Computed values

CoGeN$_2$ in Pna2$_1$, #33
functional: r2SCAN
calculated band gap: 1.53 eV